Simulation summary

Formula & System & Theory & Remark & Thermochemical threshold energy at 0 K [eV] \\
\hline
gas-phase dissociative electron attachment e⁻ + Cu(acac)(thf) → Cu(acac)⁻ + THF & acac: acetylacetonato, thf: tetrahydrofuran & r2SCAN-D4//ωB97X-D3(BJ) & not checked against measurements & 0.47 \\
gas-phase dissociative ionization e⁻ + Pt(MeCp)Me2(NH2) → Pt(MeCp)Me(NH2) + CH3⁺ + 2 e⁻ & - & ωB97M-V//ωB97X-D3(BJ) & not checked against measurements & 11.61 \\
gas-phase dissociative electron attachment e⁻ + NbPhCl4 → NbPhCl3⁻ + Cl & - & r2SCAN-D4//ωB97X-D3(BJ) & not checked against measurements & 1.14 \\
gas-phase dissociative ionization e⁻ + P(NH2)(OtBu)2 → P(NH2)(OtBu) + OtBu⁺ (rearranged) + 2 e⁻ & - & B2GP-PLYP-D3(BJ)//ωB97X-D3(BJ) & not checked against measurements & 9.68 \\